With SevenNet-0 (machine-learned potential), we obtain for RuIrNiSi6 [#107] a lowest zone-center optical phonon frequency (negative if imaginary) of 52.59 cm⁻¹.

Calculations on TiPBr [#156] (-1.5% biaxial strain in the (0001) plane) with PBE+D3(BJ) yield a lowest zone-center optical phonon frequency (negative if imaginary) of 120.2 cm⁻¹.

Calculations on wurtzite cadmium monosulfide [#186] (+3% biaxial strain in the (0001) plane, other dimensions held) with LDA yield a lowest zone-center optical phonon frequency (negative if imaginary) of 47.15 cm⁻¹.

Calculations on a 2D form of InGaSSe with PBEsol yield a lowest zone-center optical phonon frequency (negative if imaginary) of 47.53 cm⁻¹.

With PBEsol, we obtain for willemite-II trisilicon tetranitride a lowest zone-center optical phonon frequency (negative if imaginary) of 272.7 cm⁻¹, a mean electronic dielectric constant ε∞ of 4.735, a long-wavelength index of refraction (isotropic average) of 2.176 and a birefringence Δn (ne − no) of 0.000. Measurements on Si3N4 (amorphous) find an electronic permittivity of 3.8 and a refractive index of 2 (at 1060 nm, 298 K).

Calculations on zincblende gallium monoarsenide (+1.5% biaxial strain in the (001) plane) with optB88-vdW yield a lowest zone-center optical phonon frequency (negative if imaginary) of 246.5 cm⁻¹.

With MACE-MPA-0+D3(BJ) (machine-learned potential), we obtain for Mg2SnTe3 [#71] a lowest zone-center optical phonon frequency (negative if imaginary) of 54.18 cm⁻¹.

With PBE+D3(BJ), we obtain for aluminium trichloride (AlCl3) [#12] (-2.4% biaxial strain in the (001) plane) a lowest zone-center optical phonon frequency (negative if imaginary) of 118.9 cm⁻¹, a mean electronic dielectric constant ε∞ of 3.165 and a long-wavelength index of refraction (isotropic average) of 1.779. Measurements on unstrained AlCl3 (C2/m) find a refractive index of 1.56 (at 589 nm).

Calculations on Cd2SeS [P-4m2] (+0.75% biaxial strain in the (001) plane) with SevenNet-0 (machine-learned potential) yield a lowest zone-center optical phonon frequency (negative if imaginary) of 50.71 cm⁻¹.

Calculations on monoclinic nickel diphosphide [#15] with MACE-MPA-0+D3(BJ) (machine-learned potential) yield a lowest zone-center optical phonon frequency (negative if imaginary) of 166.1 cm⁻¹.

With MACE-MPA-0 (machine-learned potential), we obtain for ordered Mg0.2Cd0.8O [#160] a lowest zone-center optical phonon frequency (negative if imaginary) of 31.46 cm⁻¹.

Calculations on half-Heusler ZrNiSn [F-43m] (-1% biaxial strain in the (001) plane) with PET-MAD-S 1.6 (machine-learned potential) yield a lowest zone-center optical phonon frequency (negative if imaginary) of 191.8 cm⁻¹.

With SevenNet-l3i5 (machine-learned potential), we obtain for MoTi2Cr2N5 [#160] a lowest zone-center optical phonon frequency (negative if imaginary) of -36.56 cm⁻¹.

Calculations on In2AlGaP3As [#8] with PET-OMat-S (machine-learned potential) yield a lowest zone-center optical phonon frequency (negative if imaginary) of 48.66 cm⁻¹.

Calculations on TlSrHg2 [#225] (on the lattice of NaSrHg2) with PBEsol yield a lowest zone-center optical phonon frequency (negative if imaginary) of 55.40 cm⁻¹.

Calculations on CdHgSeTe [#160] (+3% biaxial strain in the (0001) plane) with Stillinger-Weber (force field) yield a lowest zone-center optical phonon frequency (negative if imaginary) of 51.61 cm⁻¹.